SrLaMnSnO6 (space group P1) was studied in r²SCAN+U, where its shear modulus equals 73.8 GPa, its Young's modulus equals 190 GPa, its Poisson ratio equals 0.29, its density equals 6.41 g/cm³, its hydrostatic bulk modulus equals 148 GPa and its universal anisotropy index equals 0.24.
radium yttrium manganese oxide (RaY2Mn2O7) (space group I4/mmm, #139) was studied in r²SCAN+U, where its formation energy equals -2.95 eV/atom.
Within r2SCAN, MgNi2Al3 intermetallic (space group P4/mmm, #123) is found to have an absorption of a small sphere in water (400 to 700 nm) of 16 μm²/μm³ and an absorption of a small sphere in water (700 to 1350 nm) of 4.7 μm²/μm³.
Within r2SCAN, TiTa4Fe5 intermetallic (space group P4/mmm, #123) is found to have a formation energy of -0.08 eV/atom.